Calculated properties

With r2SCAN+rVV10, we obtain for Cs3MgBr6 [Cmc21] a plasma frequency of 2.02 eV, a rms Fermi velocity of 12.0 ×10⁵ m/s, a resistivity times mean free path of 144 ×10⁻¹⁶ Ω m², a lowest plasma frequency of 0.01 eV, a highest plasma frequency of 3.49 eV and a resistivity times mean free path along best axis of 48.1 ×10⁻¹⁶ Ω m².